Computed values

1. Al2 As3 Ga1 (#156), +1.6% uniaxial strain along [1-100]: DFT-LDA mean electron mass 0.08 electron masses
2. VReSTe3 (P3m1), at 1 GPa: rVV10 density of states within about 0.2 eV of the Fermi level 0.995 states/eV per atom
3. Zn2SO4 (P2/c), +1.5% biaxial strain in the (001) plane: PBE+D3(BJ) lattice constant a 5.601 Å, lattice constant b 4.469 Å, lattice constant c 8.071 Å, density 3.744 g/cm³, mean distance to the nearest neighbour 1.667 Å, shortest distance from O to its first shell of neighbours 1.477 Å
4. CuO (P42/mmc), +1.6% biaxial strain in the (001) plane, other dimensions held: DFT (PBE) density of states within about 0.2 eV of the Fermi level 0.557 states/eV per atom, mean Fermi velocity 2.983 10⁵ m/s, energy relative to the unstrained cell 3.338 meV/atom, mean in-plane stress, positive in tension 4.104 GPa
5. Pd5 Zr1 (#216): PET-OMat-S (machine-learned potential) energy of formation -0.4 eV per atom
6. K2Mg3Ga3 (R3m), +2.25% shear strain between [11-20] and [1-100]: DFT (PBEsol) mean distance to the nearest neighbour 3.045 Å, shortest distance from Mg to its first shell of neighbours 3.047 Å, longest distance from Mg to its first shell of neighbours 3.646 Å
7. Ag3BiS3 (R3c): DFT (r2SCAN) volume 23 Å³ per atom
8. Nb1 O4 Ru1 (#65), +2% biaxial strain in the (001) plane: PW91 density of states within about 0.2 eV of the Fermi level 0.549 states/eV per atom, spin polarisation near the Fermi level -39.87 %, largest spin moment on one atom 0.681 μB
9. Co5 Ir1 Mo1 Ta1 (#38), +3% biaxial strain in the (001) plane: SevenNet-0 (machine-learned potential) energy relative to the unstrained cell 18.32 meV/atom, mean in-plane stress, positive in tension 7.476 GPa
10. Ge2 O6 Ti1 Zr1 (#160), -2.4% uniaxial strain along [0001]: hybrid DFT (HSE06) calculated band gap 3.6 eV
11. SnPbZrTiO6 (Imm2), +2.4% biaxial strain in the (001) plane: DFT (r2SCAN) longest distance from O to its first shell of neighbours 2.126 Å, strain normal to the (001) plane -3.644 %
12. Cd1 Hg1 S2 (#115): DFT (PBEsol) shear modulus (Hill average) 16.60 GPa, Young's modulus (Hill average) 45.64 GPa, elastic constant C11 89.65 GPa, elastic constant C12 38.82 GPa, elastic constant C13 54.74 GPa
13. GeS, sheet: DFT (PBE) ionization potential 5.1 eV
14. zinc-blende InAs (#216), +1% uniaxial strain along [001]: DFT (PBEsol) energy relative to the unstrained cell 0.384 meV/atom, uniaxial stress, positive in tension 0.461 GPa
15. Ba2ScNbO6 (Amm2): MACE-MPA-0 (machine-learned potential) volume 15 Å³ per atom
16. Mn (#229), at 3 GPa: DFT (PBE) calculated band gap 0.0 eV [measured: Mn (phase not stated) at ambient pressure: band gap = 0 eV (a metal, no gap)]
17. Nb1 Pt6 Ta1 (#123): DFT (PBE) density 18.78 g/cm³, mean distance to the nearest neighbour 2.818 Å, lattice constant a 3.997 Å, lattice constant c 7.997 Å, mean distance from the Pt site to its 12 nearest neighbours 2.826 Å
18. σ-Ni2P2O7 (P21/c): PBE+U (remark: not the ground state) largest spin moment on one atom 1.750 μB
19. N2 P1 V6 (#162), P-31m order with 33% unlike pairs: DFT (PBE) density of states within about 0.4 eV of the Fermi level 0.834 states/eV per atom, energy relative to the P312 order -15.10 meV/atom
20. SrScGa8 (C2/m): SCAN (remark: doubtful) density of states within about 0.2 eV of the Fermi level 0.370 states/eV per atom
21. Pb2CuH6 (I4/mmm): DFT (PBEsol) density 8.484 g/cm³, mean distance to the nearest neighbour 1.985 Å, lattice constant a 3.762 Å, lattice constant c 13.39 Å, mean distance from the Cu site to its 2 nearest neighbours 1.571 Å
22. LiCaGa (P-6m2), -2.4% biaxial strain in the (0001) plane: DFT (r2SCAN) strain normal to the (0001) plane 1.805 %
23. Fe1 Si1 (#216): DFT-LDA (remark: doubtful: it includes the strain energy of another functional's geometry) energy relative to the P213 structure 1401 meV/atom
24. rock-salt ScN (#225), +1% uniaxial strain along [001]: DFT (PBE) energy relative to the unstrained cell 1.069 meV/atom, uniaxial stress, positive in tension 3.283 GPa